Relaxed structures from a DFT study of S on Te's site in free-standing monolayer GaTe

They can include metastable forms and reference structures, such as a clean host or a free molecule. Learned potentials proposed many of the starting structures, and made any amorphous part.

A slab (Ga72STe71, charge +2), relaxed in r2SCAN+rVV10:
144
Lattice="24.3866 0 0 -12.1933 21.1194 0 0 0 21" pbc="T T F"
Te -0.001 2.361 7.959
Te -2.038 5.886 8.022
Te 2.037 5.885 8.021
Te 6.1 5.876 8.048
Te 4.082 2.358 8.063
Te 8.134 2.357 8.079
Te 12.195 2.355 8.088
Te 16.254 2.356 8.077
Te 20.302 2.357 8.055
Te 10.161 5.869 8.092
Te 14.228 5.869 8.092
Te 18.286 5.875 8.05
Te -4.068 9.38 8.092
Te -0.001 9.392 8.064
Te 4.067 9.38 8.093
Te 8.127 9.387 8.115
Te 12.195 9.39 8.131
Te 16.26 9.388 8.11
Te -6.102 12.912 8.098
Te -2.038 12.911 8.109
Te 2.037 12.912 8.112
Te 6.103 12.914 8.103
Te 10.162 12.918 8.094
Te 14.226 12.917 8.09
Te -8.128 16.427 8.066
Te -4.062 16.432 8.068
Te 0.001 16.44 8.09
Te 4.064 16.435 8.069
Te 8.128 16.43 8.064
Te 12.193 16.422 8.053
Te -10.148 19.937 8.085
Te -6.075 19.939 8.075
Te 6.075 19.94 8.065
Te 10.145 19.937 8.079
Te -2.025 19.953 8.075
Te 2.028 19.954 8.073
Ga -0.005 0.038 9.233
Ga -2.017 3.528 9.237
Ga 2.013 3.53 9.24
Ga 4.089 0.005 9.296
Ga 8.144 0.009 9.331
Ga 12.196 0.007 9.341
Ga 16.247 0.009 9.331
Ga 20.293 0.007 9.294
Ga 6.107 3.543 9.324
Ga 10.164 3.522 9.348
Ga 14.226 3.521 9.348
Ga 18.281 3.541 9.324
Ga -0.001 7.036 9.296
Ga 4.066 7.02 9.326
Ga 8.121 7.028 9.345
Ga 16.266 7.031 9.345
Ga 20.32 7.021 9.327
Ga -6.09 10.565 9.349
Ga -2.031 10.551 9.333
Ga 2.029 10.551 9.332
Ga 6.09 10.565 9.348
Ga -8.132 14.092 9.349
Ga -4.074 14.097 9.342
Ga -0.002 14.096 9.336
Ga 4.073 14.101 9.341
Ga 8.135 14.097 9.349
Ga 12.196 14.09 9.346
Ga -6.095 17.591 9.332
Ga -2.039 17.61 9.338
Ga 2.04 17.613 9.338
Ga 6.097 17.597 9.332
Ga 10.165 17.581 9.323
Ga 14.221 17.579 9.321
Ga 12.195 7.027 9.352
Ga 10.156 10.577 9.351
Ga 14.235 10.578 9.352
Ga 4.089 0.008 11.732
Ga 20.298 0.008 11.729
Ga -0.002 0.167 11.679
Ga -1.912 3.467 11.668
Ga 1.908 3.469 11.673
Ga 0 7.033 11.72
Ga 8.136 0.01 11.761
Ga 12.196 0.007 11.77
Ga 16.256 0.009 11.76
Ga 6.072 3.538 11.752
Ga 10.153 3.518 11.777
Ga 14.237 3.516 11.777
Ga 18.315 3.537 11.751
Ga 4.047 6.993 11.752
Ga 8.116 7.025 11.775
Ga 12.194 7.024 11.786
Ga 16.271 7.028 11.775
Ga 20.341 6.996 11.753
Ga -2.029 10.545 11.767
Ga 2.026 10.544 11.767
Ga -6.083 10.557 11.782
Ga 6.083 10.557 11.783
Ga 10.154 10.579 11.788
Ga 14.236 10.579 11.787
Ga -8.136 14.104 11.777
Ga -4.075 14.096 11.773
Ga -0.002 14.093 11.772
Ga 4.073 14.101 11.773
Ga 8.138 14.109 11.777
Ga 12.195 14.097 11.773
Ga -6.099 17.597 11.76
Ga -2.041 17.611 11.767
Ga 2.042 17.614 11.767
Ga 6.101 17.603 11.759
Ga 10.18 17.617 11.753
Ga 14.205 17.614 11.753
S 0 2.363 12.547
Te 3.982 2.357 12.943
Te 20.406 2.356 12.943
Te -10.199 20.026 12.917
Te 10.197 20.026 12.922
Te 12.194 2.35 13.033
Te 8.096 2.352 13.02
Te 16.292 2.351 13.021
Te -1.983 5.793 12.974
Te 1.983 5.795 12.977
Te 6.078 5.861 13.041
Te 10.152 5.863 13.037
Te 14.237 5.862 13.036
Te 18.309 5.861 13.039
Te 4.046 9.35 13.011
Te -4.047 9.35 13.014
Te -0.001 9.362 13.01
Te 8.121 9.382 13.016
Te 12.195 9.39 13.007
Te 16.267 9.383 13.021
Te -6.1 12.916 13.027
Te -2.037 12.903 12.999
Te 2.036 12.904 12.995
Te 6.1 12.918 13.02
Te 10.163 12.929 13.035
Te 14.225 12.928 13.038
Te -4.07 16.439 13.035
Te 0.001 16.442 13.015
Te 4.072 16.443 13.033
Te -8.144 16.464 13.032
Te 8.144 16.467 13.035
Te 12.192 16.45 13.034
Te -6.098 19.952 13
Te -2.034 19.956 13.026
Te 2.038 19.958 13.028
Te 6.1 19.954 13.006

A slab (Ga72STe71, charge +2), relaxed in r2SCAN+rVV10:
144
Lattice="24.3866 0 0 -12.1933 21.1194 0 0 0 21" pbc="T T F"
Te 0.002 2.35 7.961
Te -2.039 5.892 8.032
Te 2.041 5.887 8.026
Te 6.105 5.876 8.041
Te 18.28 5.879 8.041
Te 0 9.399 8.029
Te 12.195 16.424 8.033
Te -10.151 19.931 8.042
Te -6.08 19.935 8.047
Te 6.077 19.933 8.047
Te 4.085 2.346 8.053
Te 20.301 2.345 8.066
Te 8.135 2.351 8.076
Te 12.195 2.351 8.079
Te 16.249 2.35 8.074
Te 10.163 5.867 8.072
Te 14.225 5.868 8.066
Te -4.066 9.385 8.059
Te 4.065 9.383 8.063
Te 8.127 9.382 8.095
Te 12.195 9.382 8.116
Te 16.261 9.383 8.087
Te -6.1 12.904 8.097
Te -2.034 12.902 8.089
Te 2.036 12.904 8.091
Te 6.1 12.907 8.1
Te 10.162 12.912 8.105
Te 14.227 12.911 8.103
Te -8.131 16.43 8.052
Te -4.064 16.428 8.069
Te 0.002 16.432 8.084
Te 4.065 16.429 8.062
Te 8.131 16.43 8.052
Te -2.027 19.95 8.069
Te 2.028 19.948 8.061
Te 10.155 19.929 8.052
Ga 0.004 0.018 9.23
Ga -2.015 3.526 9.219
Ga 2.021 3.524 9.225
Ga 8.132 -0.001 9.317
Ga 12.197 0.003 9.329
Ga 6.105 3.54 9.31
Ga 10.166 3.524 9.335
Ga 14.221 3.529 9.336
Ga 18.275 3.544 9.306
Ga 4.075 7.033 9.313
Ga 8.129 7.026 9.334
Ga 12.196 7.019 9.342
Ga 16.254 7.03 9.333
Ga 20.31 7.038 9.311
Ga 0.004 7.058 9.283
Ga -2.029 10.544 9.321
Ga 2.028 10.545 9.32
Ga -6.088 10.55 9.337
Ga 6.087 10.552 9.336
Ga 10.155 10.561 9.34
Ga 14.237 10.56 9.34
Ga -8.126 14.1 9.336
Ga -4.064 14.087 9.33
Ga 0 14.083 9.326
Ga 4.064 14.093 9.33
Ga 8.127 14.101 9.337
Ga 12.196 14.103 9.333
Ga -6.101 17.595 9.321
Ga -2.036 17.606 9.327
Ga 2.041 17.608 9.328
Ga 6.099 17.592 9.322
Ga 10.171 17.581 9.315
Ga 14.217 17.588 9.313
Ga -8.114 21.106 9.285
Ga 4.057 21.117 9.318
Ga 8.11 21.1 9.283
Ga 8.124 -0.001 11.748
Ga 0.006 0.144 11.668
Ga -1.906 3.461 11.657
Ga 1.916 3.461 11.66
Ga 6.065 3.536 11.74
Ga 18.312 3.539 11.739
Ga 4.052 7.003 11.739
Ga 20.334 7.01 11.738
Ga 0.006 7.053 11.708
Ga -6.105 17.602 11.748
Ga 6.103 17.597 11.748
Ga 10.185 17.618 11.741
Ga 14.201 17.622 11.738
Ga -8.115 21.11 11.715
Ga 4.065 21.117 11.748
Ga 8.116 21.101 11.717
Ga 12.197 0.004 11.759
Ga 10.155 3.521 11.765
Ga 14.232 3.525 11.765
Ga 8.123 7.022 11.762
Ga 12.196 7.016 11.773
Ga 16.259 7.028 11.761
Ga -6.081 10.542 11.769
Ga -2.027 10.537 11.75
Ga 2.025 10.538 11.751
Ga 6.08 10.543 11.77
Ga 10.153 10.561 11.778
Ga 14.238 10.561 11.777
Ga -8.129 14.111 11.768
Ga -4.065 14.086 11.762
Ga -0.001 14.08 11.761
Ga 4.065 14.092 11.762
Ga 8.131 14.112 11.769
Ga 12.195 14.11 11.765
Ga -2.039 17.607 11.757
Ga 2.043 17.609 11.757
S 0.003 2.353 12.52
Te 3.98 2.345 12.927
Te 20.406 2.346 12.906
Te -1.984 5.797 12.937
Te 1.987 5.796 12.948
Te -10.2 20.021 12.939
Te 10.205 20.02 12.932
Te 8.094 2.348 12.994
Te 12.194 2.347 13.018
Te 16.289 2.347 12.996
Te 6.08 5.86 13.023
Te 10.154 5.861 13.033
Te 14.234 5.862 13.039
Te 18.305 5.863 13.017
Te -4.043 9.352 13.019
Te 0 9.366 13.017
Te 4.043 9.35 13.014
Te 8.12 9.375 13.012
Te 12.195 9.38 13.001
Te 16.269 9.376 13.019
Te -6.097 12.907 13.004
Te -2.033 12.892 12.994
Te 2.034 12.894 12.992
Te 6.097 12.909 13.001
Te 10.163 12.922 13.003
Te 14.226 12.921 13.004
Te -4.073 16.435 13.012
Te 0.002 16.433 13.001
Te 4.073 16.436 13.02
Te -8.148 16.468 13.022
Te 8.147 16.467 13.026
Te 12.194 16.454 13.034
Te 6.103 19.948 13
Te -6.106 19.95 13.002
Te -2.036 19.955 13.009
Te 2.038 19.953 13.019

A slab (Ga72STe71, charge +2), relaxed in r2SCAN+rVV10:
144
Lattice="24.3866 0 0 -12.1933 21.1194 0 0 0 21" pbc="T T F"
Te 0 2.36 7.943
Te 4.078 2.356 8.04
Te 20.31 2.355 8.036
Te -2.037 5.876 8.02
Te 2.038 5.877 8.02
Te 8.124 2.346 8.079
Te 12.193 2.341 8.111
Te 16.264 2.345 8.077
Te 6.097 5.872 8.058
Te 10.153 5.869 8.129
Te 14.232 5.868 8.133
Te 18.292 5.87 8.061
Te -4.073 9.382 8.087
Te 0 9.391 8.083
Te 4.074 9.381 8.088
Te 8.127 9.395 8.093
Te 12.192 9.403 8.126
Te 16.26 9.396 8.099
Te -6.106 12.911 8.087
Te -2.043 12.916 8.123
Te 2.042 12.916 8.125
Te 6.107 12.91 8.089
Te 10.16 12.912 8.076
Te 14.227 12.913 8.077
Te -8.123 16.422 8.08
Te -4.065 16.435 8.075
Te 0 16.446 8.103
Te 4.066 16.435 8.078
Te 8.124 16.422 8.081
Te 12.194 16.412 8.088
Te -10.146 19.942 8.087
Te -6.076 19.942 8.055
Te 6.078 19.943 8.052
Te 10.146 19.943 8.084
Te -2.03 19.951 8.064
Te 2.03 19.951 8.064
Ga 0 0.047 9.238
Ga -2.012 3.516 9.244
Ga 2.011 3.517 9.244
Ga 4.098 0.014 9.297
Ga 20.29 0.014 9.297
Ga 6.092 3.531 9.325
Ga 10.149 3.504 9.347
Ga 14.238 3.501 9.346
Ga 18.297 3.528 9.325
Ga -4.055 7.023 9.325
Ga 0 7.021 9.295
Ga 4.058 7.022 9.325
Ga 8.102 7.05 9.345
Ga 12.191 7.049 9.348
Ga 16.285 7.048 9.344
Ga -2.04 10.55 9.328
Ga 2.041 10.549 9.328
Ga -4.089 14.101 9.344
Ga -0.001 14.1 9.337
Ga 4.09 14.099 9.344
Ga 12.193 14.064 9.349
Ga -6.094 17.607 9.335
Ga -2.045 17.618 9.343
Ga 2.044 17.619 9.343
Ga 6.096 17.61 9.334
Ga 10.159 17.591 9.323
Ga 14.229 17.589 9.323
Ga -4.056 21.116 9.335
Ga 0 21.099 9.346
Ga 4.058 21.115 9.334
Ga -6.092 10.569 9.35
Ga 6.096 10.567 9.351
Ga 10.146 10.581 9.355
Ga 14.237 10.581 9.354
Ga 8.137 14.081 9.352
Ga 16.251 14.082 9.352
Ga 4.092 0.016 11.73
Ga 20.294 0.017 11.728
Ga -0.001 0.174 11.681
Ga -1.908 3.457 11.674
Ga 1.908 3.459 11.674
Ga 0 7.016 11.722
Ga 8.131 -0.001 11.761
Ga 16.258 -0.002 11.76
Ga 6.053 3.529 11.753
Ga 10.138 3.503 11.782
Ga 14.249 3.501 11.782
Ga 18.336 3.525 11.752
Ga -4.034 6.99 11.752
Ga 4.037 6.989 11.753
Ga 8.095 7.046 11.777
Ga 12.191 7.047 11.79
Ga 16.292 7.044 11.777
Ga -2.038 10.543 11.765
Ga 2.039 10.542 11.766
Ga -6.086 10.561 11.779
Ga 6.089 10.558 11.78
Ga 10.145 10.582 11.785
Ga 14.239 10.582 11.785
Ga -4.09 14.1 11.776
Ga -0.001 14.097 11.778
Ga 4.09 14.099 11.776
Ga 8.142 14.091 11.779
Ga 12.193 14.073 11.776
Ga 16.246 14.092 11.779
Ga -10.176 17.625 11.759
Ga -6.099 17.612 11.762
Ga -2.047 17.619 11.771
Ga 2.046 17.62 11.771
Ga 6.1 17.615 11.762
Ga 10.177 17.627 11.759
Ga 0 21.1 11.773
S -0.001 2.361 12.57
Te -10.196 20.031 12.923
Te 10.196 20.032 12.924
Te 8.084 2.344 13.021
Te 12.193 2.339 13.013
Te 16.304 2.343 13.02
Te 3.975 2.356 12.966
Te 20.413 2.355 12.97
Te -1.984 5.788 12.984
Te 1.984 5.789 12.984
Te 6.073 5.858 13.036
Te 10.145 5.866 13.002
Te 14.241 5.865 12.997
Te 18.316 5.857 13.032
Te -4.051 9.348 13.011
Te 4.052 9.348 13.011
Te 0 9.359 12.985
Te 8.121 9.389 13.038
Te 12.193 9.402 13.014
Te 16.267 9.389 13.032
Te -6.103 12.912 13.039
Te -2.041 12.905 12.986
Te 2.041 12.905 12.985
Te 6.104 12.911 13.037
Te -4.073 16.441 13.035
Te 0 16.446 13.011
Te 4.074 16.442 13.031
Te 12.194 16.439 13.01
Te -8.141 16.458 13.021
Te 8.142 16.459 13.019
Te -6.103 19.958 13.019
Te -2.039 19.955 13.045
Te 2.04 19.956 13.045
Te 6.104 19.959 13.021
Te 10.162 12.92 13.057
Te 14.225 12.921 13.056

A slab (Ga72STe71, charge +1, net moment 1 μB), relaxed in r2SCAN+rVV10:
144
Lattice="24.3866 0 0 -12.1933 21.1194 0 0 0 21" pbc="T T F"
Te -0.002 2.356 7.958
Te -2.037 5.882 8.037
Te 2.035 5.882 8.039
Te 12.194 2.35 8.091
Te 4.079 2.352 8.062
Te 8.134 2.351 8.08
Te 16.255 2.351 8.081
Te 20.306 2.352 8.053
Te 6.102 5.873 8.064
Te 10.161 5.868 8.097
Te 14.226 5.867 8.099
Te 18.285 5.873 8.067
Te -4.066 9.384 8.089
Te -0.001 9.396 8.058
Te 4.066 9.383 8.089
Te 8.129 9.387 8.103
Te 12.193 9.389 8.115
Te 16.259 9.388 8.104
Te -6.1 12.907 8.095
Te -2.036 12.908 8.094
Te 2.035 12.907 8.097
Te 6.101 12.907 8.099
Te 10.161 12.909 8.092
Te 14.226 12.909 8.091
Te -8.126 16.424 8.08
Te -4.061 16.426 8.076
Te 0 16.432 8.091
Te 4.063 16.428 8.08
Te 8.127 16.425 8.078
Te 12.193 16.417 8.071
Te -10.151 19.939 8.085
Te -6.077 19.939 8.067
Te -2.026 19.948 8.075
Te 6.077 19.94 8.06
Te 10.148 19.939 8.078
Te 2.028 19.95 8.077
Ga -2.015 3.52 9.246
Ga 2.009 3.52 9.248
Ga -0.005 0.039 9.251
Ga 4.09 0.001 9.305
Ga 8.141 0.003 9.335
Ga 12.193 0.001 9.345
Ga 16.25 0.003 9.337
Ga 20.294 0.003 9.303
Ga 6.104 3.533 9.328
Ga 18.286 3.531 9.33
Ga -0.003 7.047 9.303
Ga 4.066 7.029 9.33
Ga 8.125 7.036 9.349
Ga 16.262 7.036 9.349
Ga 20.322 7.029 9.331
Ga -2.029 10.555 9.338
Ga 2.027 10.553 9.337
Ga -4.068 14.086 9.345
Ga -0.002 14.084 9.341
Ga 4.067 14.087 9.344
Ga 12.194 14.078 9.35
Ga -6.091 17.596 9.335
Ga -2.036 17.606 9.341
Ga 2.035 17.608 9.341
Ga 6.094 17.6 9.336
Ga 10.164 17.589 9.328
Ga 14.222 17.586 9.327
Ga 10.162 3.519 9.352
Ga 14.226 3.517 9.352
Ga 12.193 7.035 9.357
Ga -6.091 10.561 9.353
Ga 6.093 10.56 9.352
Ga 10.157 10.567 9.357
Ga 14.229 10.568 9.357
Ga -8.131 14.082 9.352
Ga 8.133 14.085 9.352
Ga 4.087 0.005 11.736
Ga 20.301 0.005 11.732
Ga -0.002 0.17 11.691
Ga -1.912 3.46 11.676
Ga 1.908 3.459 11.681
Ga -0.001 7.042 11.727
Ga 8.134 0.005 11.762
Ga 12.194 0.002 11.771
Ga 16.258 0.003 11.763
Ga 6.068 3.531 11.755
Ga 10.152 3.516 11.779
Ga 14.237 3.514 11.78
Ga 18.321 3.529 11.756
Ga -4.043 7.001 11.757
Ga 4.045 6.999 11.756
Ga 8.119 7.033 11.777
Ga 12.193 7.033 11.787
Ga 16.268 7.034 11.777
Ga -2.026 10.548 11.766
Ga 2.025 10.546 11.766
Ga -6.084 10.552 11.782
Ga 6.085 10.551 11.782
Ga 10.156 10.569 11.787
Ga 14.231 10.57 11.786
Ga -8.134 14.092 11.779
Ga -4.068 14.085 11.773
Ga -0.002 14.081 11.771
Ga 4.067 14.087 11.773
Ga 8.136 14.096 11.779
Ga 12.193 14.085 11.776
Ga -6.094 17.602 11.762
Ga -2.038 17.607 11.769
Ga 2.037 17.609 11.769
Ga 6.098 17.606 11.762
Ga 10.181 17.626 11.757
Ga 14.205 17.622 11.757
S 0 2.36 12.572
Te -10.199 20.026 12.936
Te 10.198 20.027 12.94
Te 8.096 2.348 13.024
Te 12.193 2.346 13.035
Te 16.292 2.347 13.024
Te 3.981 2.352 12.956
Te 20.407 2.352 12.959
Te -1.984 5.792 12.974
Te 1.984 5.794 12.973
Te 6.08 5.86 13.034
Te 10.153 5.863 13.037
Te 14.234 5.862 13.035
Te 18.308 5.86 13.033
Te -4.045 9.354 13.021
Te -0.001 9.366 13.022
Te 4.045 9.353 13.019
Te 8.122 9.383 13.032
Te 12.193 9.389 13.028
Te 16.265 9.384 13.031
Te -6.097 12.91 13.032
Te -2.034 12.899 13.016
Te 2.033 12.899 13.012
Te 6.098 12.91 13.028
Te 10.162 12.919 13.042
Te 14.225 12.919 13.042
Te -4.069 16.432 13.032
Te 0 16.432 13.019
Te 4.07 16.434 13.028
Te 12.192 16.444 13.028
Te -8.143 16.459 13.023
Te 8.144 16.461 13.025
Te -6.099 19.952 13.013
Te -2.035 19.952 13.031
Te 2.037 19.953 13.031
Te 6.102 19.953 13.018

A slab (Ga72STe71, charge +1, net moment 1 μB), relaxed in r2SCAN+rVV10:
144
Lattice="24.3866 0 0 -12.1933 21.1194 0 0 0 21" pbc="T T F"
Te 0.001 2.359 7.948
Te -2.035 5.881 8.036
Te 2.036 5.881 8.036
Te 12.193 2.349 8.099
Te 4.078 2.354 8.054
Te 8.131 2.351 8.083
Te 16.256 2.35 8.082
Te 20.31 2.354 8.051
Te 6.101 5.873 8.07
Te 10.16 5.868 8.108
Te 14.226 5.868 8.109
Te 18.287 5.873 8.07
Te -4.067 9.385 8.092
Te 0 9.397 8.067
Te 4.068 9.385 8.092
Te 8.129 9.39 8.104
Te 12.193 9.391 8.116
Te 16.258 9.39 8.106
Te -6.1 12.908 8.099
Te -2.036 12.911 8.105
Te 2.037 12.911 8.105
Te 6.101 12.908 8.099
Te 10.161 12.908 8.09
Te 14.227 12.908 8.09
Te -8.124 16.423 8.086
Te -4.062 16.428 8.083
Te 0 16.435 8.098
Te 4.062 16.428 8.083
Te 8.125 16.422 8.086
Te 12.194 16.414 8.084
Te -10.148 19.941 8.082
Te -6.076 19.941 8.065
Te 2.028 19.95 8.08
Te 6.077 19.941 8.063
Te 10.149 19.94 8.081
Te -2.028 19.95 8.081
Ga 0 0.044 9.244
Ga 4.092 0.008 9.303
Ga 8.137 0.004 9.34
Ga 16.25 0.003 9.34
Ga 20.295 0.008 9.303
Ga -2.009 3.518 9.25
Ga 2.01 3.518 9.251
Ga 6.099 3.531 9.332
Ga 18.289 3.53 9.331
Ga 0 7.042 9.304
Ga 4.062 7.028 9.333
Ga 20.326 7.028 9.333
Ga -2.03 10.555 9.339
Ga 2.031 10.555 9.339
Ga 0 14.088 9.347
Ga -6.091 17.602 9.34
Ga -2.036 17.609 9.348
Ga 2.037 17.609 9.348
Ga 6.092 17.602 9.34
Ga 10.161 17.59 9.329
Ga 14.226 17.59 9.329
Ga 12.194 -0.002 9.351
Ga 10.158 3.516 9.356
Ga 14.229 3.515 9.355
Ga 8.121 7.04 9.353
Ga 12.193 7.04 9.359
Ga 16.266 7.039 9.352
Ga -6.092 10.562 9.357
Ga 6.094 10.561 9.357
Ga 10.157 10.568 9.361
Ga 14.229 10.569 9.36
Ga -4.071 14.089 9.351
Ga 4.072 14.089 9.351
Ga 8.133 14.08 9.357
Ga 12.193 14.07 9.354
Ga 16.254 14.08 9.357
Ga 4.087 0.01 11.734
Ga 20.3 0.011 11.733
Ga 0 0.172 11.684
Ga -1.905 3.458 11.68
Ga 1.904 3.459 11.682
Ga 0 7.036 11.729
Ga 8.131 0.005 11.767
Ga 12.194 -0.001 11.777
Ga 16.257 0.005 11.766
Ga 6.061 3.529 11.759
Ga 10.147 3.514 11.784
Ga 14.24 3.514 11.784
Ga 18.327 3.528 11.758
Ga -4.04 6.996 11.759
Ga 4.042 6.996 11.759
Ga 8.115 7.036 11.781
Ga 12.193 7.038 11.79
Ga 16.273 7.035 11.781
Ga -2.029 10.549 11.769
Ga 2.029 10.549 11.769
Ga -6.086 10.553 11.785
Ga 6.087 10.553 11.785
Ga 10.155 10.57 11.789
Ga 14.231 10.57 11.789
Ga -8.137 14.09 11.783
Ga -4.072 14.089 11.779
Ga 0 14.086 11.778
Ga 4.073 14.089 11.779
Ga 8.137 14.09 11.783
Ga 12.193 14.078 11.78
Ga -6.096 17.607 11.767
Ga -2.038 17.61 11.776
Ga 2.039 17.61 11.776
Ga 6.096 17.607 11.766
Ga 10.179 17.626 11.761
Ga 14.208 17.625 11.761
S -0.001 2.358 12.581
Te -10.199 20.029 12.936
Te 10.2 20.029 12.936
Te 8.092 2.348 13.028
Te 12.194 2.346 13.035
Te 16.295 2.348 13.027
Te 3.976 2.354 12.966
Te 20.411 2.354 12.966
Te -1.983 5.791 12.982
Te 1.984 5.792 12.982
Te 6.078 5.859 13.037
Te 10.152 5.864 13.034
Te 14.235 5.864 13.032
Te 18.309 5.859 13.036
Te -4.046 9.352 13.02
Te 0 9.365 13.016
Te 4.047 9.352 13.02
Te 8.123 9.384 13.038
Te 12.193 9.391 13.034
Te 16.264 9.384 13.036
Te -6.098 12.91 13.038
Te -2.035 12.902 13.017
Te 2.035 12.902 13.016
Te 6.099 12.91 13.038
Te -4.07 16.435 13.037
Te 0 16.435 13.027
Te 4.071 16.435 13.037
Te 12.193 16.441 13.023
Te -8.142 16.458 13.025
Te 8.143 16.458 13.025
Te -6.103 19.956 13.019
Te -2.037 19.954 13.039
Te 2.038 19.954 13.039
Te 6.104 19.956 13.019
Te 10.162 12.917 13.052
Te 14.225 12.917 13.051

A slab (Ga72STe71), relaxed in r2SCAN+rVV10:
144
Lattice="24.3866 0 0 -12.1933 21.1194 0 0 0 21" pbc="T T F"
Te 0 2.346 7.939
Te 4.068 2.345 8.068
Te 8.127 2.348 8.108
Te 12.194 2.349 8.116
Te 16.26 2.348 8.108
Te 20.32 2.345 8.068
Te -2.033 5.869 8.068
Te 2.033 5.869 8.069
Te 6.1 5.868 8.098
Te 10.162 5.867 8.116
Te 14.225 5.867 8.116
Te 18.288 5.868 8.099
Te -4.065 9.384 8.108
Te 0 9.397 8.081
Te 4.065 9.384 8.107
Te 8.13 9.387 8.116
Te 12.194 9.386 8.121
Te 16.258 9.387 8.116
Te -6.099 12.905 8.116
Te -2.033 12.908 8.105
Te 2.034 12.908 8.105
Te 6.099 12.905 8.116
Te 10.161 12.905 8.117
Te 14.226 12.905 8.117
Te -8.131 16.427 8.108
Te -4.064 16.424 8.105
Te 0 16.426 8.108
Te 4.064 16.424 8.105
Te 8.132 16.427 8.108
Te 12.194 16.423 8.098
Te -10.159 19.943 8.068
Te -6.088 19.941 8.081
Te -2.03 19.947 8.105
Te 2.03 19.947 8.105
Te 6.088 19.941 8.081
Te 10.159 19.943 8.069
Ga 0 0.044 9.277
Ga -1.991 3.496 9.277
Ga 1.993 3.496 9.277
Ga 0 7.045 9.326
Ga -8.125 21.116 9.327
Ga 8.125 21.117 9.327
Ga 12.194 -0.001 9.368
Ga 6.083 3.519 9.352
Ga 10.157 3.519 9.373
Ga 14.23 3.519 9.373
Ga 18.305 3.519 9.352
Ga -4.056 7.028 9.352
Ga 4.058 7.029 9.352
Ga 8.126 7.038 9.371
Ga 12.194 7.038 9.377
Ga 16.261 7.038 9.371
Ga -6.093 10.556 9.374
Ga -2.028 10.559 9.358
Ga 2.029 10.559 9.358
Ga 6.094 10.556 9.374
Ga 10.16 10.56 9.378
Ga 14.227 10.56 9.378
Ga -8.13 14.084 9.374
Ga -4.063 14.08 9.368
Ga 0 14.079 9.365
Ga 4.064 14.08 9.368
Ga 8.13 14.083 9.374
Ga 12.194 14.083 9.371
Ga -10.167 17.611 9.352
Ga -6.096 17.604 9.358
Ga -2.033 17.6 9.365
Ga 2.033 17.6 9.365
Ga 6.096 17.603 9.358
Ga 10.168 17.61 9.353
Ga -4.068 21.116 9.358
Ga 4.068 21.116 9.358
Ga 0.001 0.167 11.705
Ga -1.889 3.437 11.705
Ga 1.889 3.437 11.705
Ga 4.063 0.001 11.752
Ga 8.12 -0.002 11.784
Ga 12.194 0 11.794
Ga 16.267 -0.002 11.784
Ga 20.325 0.001 11.752
Ga 6.046 3.518 11.779
Ga 10.147 3.518 11.8
Ga 14.24 3.518 11.8
Ga 18.341 3.518 11.779
Ga -4.037 6.997 11.779
Ga 0 7.038 11.751
Ga 4.038 6.997 11.778
Ga 8.12 7.034 11.797
Ga 12.194 7.037 11.804
Ga 16.267 7.034 11.797
Ga -6.087 10.548 11.8
Ga 6.088 10.548 11.8
Ga -2.026 10.552 11.784
Ga 2.027 10.552 11.784
Ga 10.159 10.561 11.804
Ga 14.229 10.561 11.804
Ga -8.134 14.093 11.8
Ga -4.064 14.08 11.794
Ga 0 14.077 11.791
Ga 4.065 14.08 11.794
Ga 8.135 14.094 11.801
Ga 12.194 14.091 11.797
Ga -10.185 17.645 11.779
Ga -6.1 17.608 11.784
Ga -2.034 17.601 11.791
Ga 2.035 17.601 11.791
Ga 6.101 17.608 11.785
Ga 10.186 17.645 11.779
S 0 2.347 12.648
Te 3.97 2.345 12.995
Te 8.091 2.346 13.04
Te 16.297 2.346 13.039
Te 20.418 2.345 12.996
Te -1.983 5.785 12.995
Te 1.984 5.785 12.995
Te 6.079 5.856 13.047
Te 18.308 5.856 13.047
Te -4.044 9.354 13.04
Te 0 9.368 13.04
Te 4.045 9.354 13.04
Te -2.032 12.899 13.048
Te 2.033 12.899 13.048
Te -4.07 16.43 13.048
Te 0 16.426 13.048
Te 4.071 16.43 13.048
Te 12.194 16.447 13.048
Te -8.147 16.46 13.04
Te 8.148 16.46 13.04
Te -2.038 19.95 13.048
Te 2.039 19.95 13.048
Te -10.207 20.03 12.995
Te -6.112 19.955 13.04
Te 6.113 19.955 13.04
Te 10.208 20.029 12.995
Te 12.194 2.346 13.052
Te 10.154 5.864 13.059
Te 14.233 5.864 13.059
Te 8.124 9.381 13.059
Te 12.194 9.386 13.061
Te 16.264 9.381 13.059
Te -6.096 12.906 13.053
Te 6.097 12.906 13.053
Te 10.163 12.914 13.059
Te 14.224 12.914 13.058
